aluminum-doped 4H-SiC with a doping concentration of 10^18.34 cm⁻³, grown at 2100 °C and anion share 1 by VASP (PBEsol with hybrid band edges) -> common logarithm of the number of holes per cubic centimeter 16.11, E$_{A}$ − E$_{V}$ 0.354 eV, log10 concentration at the solubility limit (at./cm³) 20.24, supersaturation (μ − μ$_{sat}$) -1.45 eV
CuGaS$_{2}$:Be (N_Be = 10^20.08 cm⁻³, T$_{growth}$ = 950 °C, anion share = 1, Cu share = 1) by our DFT code (r²SCAN) -> supersaturation (μ − μ$_{sat}$) -0.303 eV
H in Rh with 100 ppm Ir at 170 °C by DFT (PBE) -> diffusion barrier 0.480 eV, binding energy at the trapping site -0.0126 eV
Ru: the Ru(0001) surface with 3 N and 3 H added, and 1 Ru removed, structure 73a78e by our DFT code (PBEsol) -> E − E$_{start}$ -0.26 eV
Si: the Si(001) surface with 1 B, 2 Cl and 2 H added, structure 903d76 by our DFT code (PBEsol) -> E − E$_{start}$ -0.40 eV
Ba3Al2Si2 (space group Immm), (010) surface by DFT (PBE) -> work function Φ 1.78 eV
hBN with C on B(0,1) N(-1,-1) at (−0.5, −0.5)% strain by r²SCAN ΔSCF energy and orbital transition dipole, with a fixed refractive index -> radiative decay time 11.6 ns
LaThGeAs (space group P4/mmm), (001) surface by RPBE -> N adsorption energy (RPBE) -0.59 eV
NaGaF$_{4}$ (space group C2/m) by r2SCAN meta-GGA -> ΔE$_{f}$ -2.94 eV per atom
tris(methylsulfanyl)borane at T = 250 °C by our DFT code (PBE-D3) -> ΔE$_{r}$ on the oxide surface -0.35 eV, base-10 logarithm of the selectivity for oxide -1.34
K$_{5}$Na(IO$_{3}$)$_{6}$ (space group P3) by r2SCAN meta-GGA -> ΔE$_{f}$ -1.01 eV per atom
LaAuTe (space group Pnma) by r2SCAN meta-GGA -> V/N 29.4 Å^3/atom
cation-first InAs-on-GaInPAs heterojunction at a strain of +1.5% by DFT (PBEsol) -> magnitude of the barrier-layer strain ε$_{b}$ 3.86 %
(10$\bar{1}$2)-oriented Ho$_{2}$RhSi$_{3}$ surface (space group P6$_{3}$/mmc) by r2SCAN meta-GGA -> work function Φ 3.36 eV
Y$_{5}$Cl (space group P$\bar{3}$m1) by r2SCAN meta-GGA (remark: the magnetic order is undecided) -> site magnetic moment (max.) 0.15 Bohr magnetons, J$_{s}$ 0.00 T, abs((N_↑ − N_↓)/(N_↑ + N_↓)) at E$_{F}$ 0.0 %
ilmenite-type ZnGeO3 (space group R-3) by HSE06 hybrid DFT -> net spin moment 0.00 μB per atom